r2SCAN ΔSCF on r2SCAN+rVV10 geometries run on a-SiO2 functionalized with OH at 4.1 groups/nm², C atom (in a molecule with no bond to the surface; bonded to 2 H, N and C; one of 2 alike) of intact adsorbed SiMe3(NEt2), coverage 0.69 per nm² (remark: its lab check passed, but had no case like this; one small patch, and a learned potential made the glass; the surface is metastable, as it has a lower form; at best metastable, as a reacted form is lower) finished: C 1s binding energy (referenced to the vacuum level of the adsorbate-free surface, calibrated to one measured line) = 291.49 eV
r2SCAN ΔSCF on r2SCAN+rVV10 geometries run on Cl-covered Si(100)-p(2×1) with all dimers doubly occupied (one Cl per dimer Si), C atom (in C4H8O; bonded to 3 H and C) of reacted butanal (inserted into a surface Si-Si bond), coverage 0.85 per nm² (remark: other products may be lower) finished: C 1s binding energy (referenced to the vacuum level of the adsorbate-free surface, calibrated to one measured line) = 289.94 eV
PBEsol ΔSCF on r2SCAN+rVV10 geometries run on clean a-InGaZnO4 slab, C atom (bonded to 3 F and C; C-F 1.33 to 1.34 Å, C-C 1.55 Å) of intact adsorbed hexafluoroacetylacetone (enol), coverage 0.86 per nm² (remark: its lab check passed, but had no case like this; one small patch, and a learned potential made the glass; at best metastable, as a reacted form is lower; a bond of the surface opens) finished: C 1s binding energy (referenced to the vacuum level of the adsorbate-free surface, calibrated to one measured line) = 297.48 eV
r2SCAN ΔSCF on r2SCAN+rVV10 geometries run on 0.5 ML O(3-fold hollow)/Mo(110)-(2×1), C atom (in C5MoO5; bonded to O and Mo, and to 3 Mo of the surface) of reacted Mo(CO)6 (split into C5MoO5 (on Mo and O) and CO (on Mo)), coverage 0.89 per nm² (remark: its lab check passed, but had no case like this; other products may be lower) finished: C 1s core-level binding energy relative to E_F (calibrated against one experimental peak) = 284.73 eV
r2SCAN ΔSCF on r2SCAN+rVV10 geometries run on hydroxylated monoclinic HfO2(-111) surface (2.3 terminal OH/nm², 2.3 bridging OH/nm²), C atom (in C2F3O2; bonded to 2 O and C) of reacted CF3COOH (split into C2F3O2 (on Hf) and H (on O)), coverage 0.76 per nm² (remark: its lab check passed, but had no case like this; other products may be lower; less sure, as electrons probably drifted into a level that the hole pulls down) finished: C 1s binding energy (referenced to the vacuum level of the adsorbate-free surface, calibrated to one measured line) = 294.29 eV
r2SCAN ΔSCF on r2SCAN+rVV10 geometries run on clean Ru(0001), C atom (bonded to 2 H, O and C) of intact adsorbed EtOH, coverage 0.99 per nm² finished: C 1s core-level binding energy relative to E_F (calibrated against one experimental peak) = 286.34 eV
PBEsol ΔSCF on r2SCAN+rVV10 geometries run on gaseous (1,5-cyclooctadiene)dimethylplatinum (PtMe2(cod)), C atom (bonded to 2 H and 2 C; one of 4 alike), isolated molecule (remark: its lab check passed, but lacked some of these elements) finished: E_B(C 1s) (E_vac = 0, calibrated to one experimental line) = 290.67 eV, ΔBE(C 1s) vs. gas-phase CH4 (reference C bonded to 4 H) = -0.17 eV
PBEsol ΔSCF on r2SCAN+rVV10 geometries run on a-Al2O3 functionalized with OH at 7.2 groups/nm², C atom (bonded to 2 H, C and S) of intact adsorbed EtSH, coverage 0.90 per nm² (remark: its lab check passed, but had no case like this; one small patch, and a learned potential made the glass; the surface is metastable, as it has a lower form) finished: C 1s binding energy (referenced to the vacuum level of the adsorbate-free surface, calibrated to one measured line) = 291.21 eV
HSE06 ΔSCF on r2SCAN+rVV10 geometries run on gaseous (tert-butyl)phosphine (PH2(tBu)), C atom (bonded to 3 C and P), isolated molecule finished: E_B(C 1s) (E_vac = 0, calibrated to one experimental line) = 290.82 eV, ΔBE(C 1s) vs. gas-phase CH4 (reference C bonded to 4 H) = -0.02 eV
r2SCAN ΔSCF on r2SCAN+rVV10 geometries run on clean (110) surface of RuAl, C atom (in CH3; bonded to 3 H, and to Al and 2 Ru of the surface; one of 2 alike) of reacted InMe3 (split into CH3In (on Al and Ru) and 2 × CH3 (on Al and Ru)), coverage 1.00 per nm² (remark: its lab check passed, but had no case like this; other products may be lower) finished: C 1s core-level binding energy relative to E_F (calibrated against one experimental peak) = 284.22 eV
PBEsol ΔSCF on r2SCAN+rVV10 geometries run on clean Co(0001), C atom (bonded to 3 H and C; one of 2 alike) of intact adsorbed acetylacetone (enol), coverage 1.19 per nm² (remark: its lab check passed, but had no case like this) finished: C 1s core-level binding energy relative to E_F (calibrated against one experimental peak) = 284.50 eV
PBEsol ΔSCF on r2SCAN+rVV10 geometries run on bare β-Si3N4(0001), C atom (in C5H7O2; bonded to 3 H and C; one of 2 alike) of reacted acetylacetone (enol) (split into C5H7O2 (on N and Si) and H (on N)), coverage 0.67 per nm² (remark: its lab check passed, but had no case like this; the surface is metastable, as it has a lower form; other products may be lower) finished: C 1s binding energy (referenced to the vacuum level of the adsorbate-free surface, calibrated to one measured line) = 290.11 eV